Simulation summary

Crystal  Space group  System  Method  Result
MgZn3S3Se  R3m  +0.5% uniaxial strain along [1-100]  PBE+D3(BJ)  hole mass (harmonic mean over directions) 0.405 m_e
In8TeSSe6  Cm  +1.6% biaxial strain in the (100) plane, other dimensions held  r2SCAN+D3(BJ)  hole mass (harmonic mean over directions) 0.209 m_e
ZrSSe  P3m1  -  r2SCAN+D3(BJ)  hole mass (harmonic mean over directions) 0.398 m_e; shear modulus (Hill average) 24.71 GPa; Young's modulus (Hill average) 60.40 GPa; elastic constant C11 129.7 GPa; elastic constant C12 26.61 GPa
InGaAl2O6  Cm  -  GGA-PBE  hole mass (harmonic mean over directions) 2.694 m_e
Tl2Y2S3O  Pm  -  GGA-PBEsol  hole mass (harmonic mean over directions) 0.405 m_e
ZrSn3S8  R-3m  -0.8% uniaxial strain along [0001]  r2SCAN+D3(BJ)-ATM  hole mass (harmonic mean over directions) 0.897 m_e; energy relative to the unstrained cell 0.390 meV/atom; uniaxial stress, positive in tension -0.671 GPa
MgHgZn2Te4  P-4m2  -  r²SCAN  hole mass (harmonic mean over directions) 0.240 m_e
KLiNb2O6  R3m  R3m order with 70% unlike pairs  r²SCAN  hole mass (harmonic mean over directions) 2.118 m_e; energy relative to the R3 order 227.1 meV/atom